DFT results

Compound & Space group & Functional & Result \\
\hline
Al$_{4}$NP$_{2}$As & Pmm2, No. 25 & SevenNet-l3i5 (machine-learned potential) & bulk modulus B$_{0}$ 88 GPa \\
Al$_{4}$SiO$_{4}$ & Cmc2$_{1}$, No. 36 & SevenNet-l3i5 (machine-learned potential) & bulk modulus B$_{0}$ 71 GPa \\
gadolinium orthogallate (GdGaO$_{3}$) & Pm$\bar{3}$m, No. 221 & r2SCAN meta-GGA & median energy of optical transitions 8.403 eV; Voigt-Reuss-Hill Poisson ratio ν$_{VRH}$ 0.265; longitudinal sound velocity v$_{l}$ (polycrystalline) 6.672 km/s; v$_{t}$ (polycrystal) 3.773 km/s; elastic Debye temperature θ$_{D}$ 559.5 K \\
TiTa$_{4}$Mo & F$\bar{4}$3m, No. 216 & vdW-DF2 & bulk modulus B$_{0}$ 156 GPa \\